surface-fluorinated α-Al2O3(0001), 15.3 F nm⁻², ligand transfer F* + Ga(CH3)3 → CH3* + GaF(CH3)2, which hands CH3 to a top Al atom (originally bonded to 3 O and 3 F), 1.37 nm² supercell by r2SCAN+rVV10 => r(C-Al) at the TS, bond formed 2.14 Å, r(Ga-F) at the TS, bond formed 2.29 Å, gallium-carbon distance in the transition-state geometry, for the bond that breaks 2.16 Å, fluorine-aluminum distance in the transition-state geometry, for the bond that breaks 1.73 Å, ν_imag of the transition state (lower bound) 85 1/cm
clean AlN(0001) surface with aluminum adatoms in a (2×2) arrangement, reaction C3H8(g) → CH(CH3)2* + H* (dissociative adsorption; CH(CH3)2 goes to the Al rest atom and H to the Al adatom) at an adatom and the nearest rest atom (bare Al and bare Al), 1.00 nm² supercell by r2SCAN+rVV10 => transition-state interatomic distance of the C–Al bond made in the reaction 2.21 Å, transition-state interatomic distance of the H–Al bond made in the reaction 2.00 Å, transition-state interatomic distance of the C–H bond broken in the reaction 1.56 Å, lower bound on the magnitude of the imaginary frequency at the transition state 1084 1/cm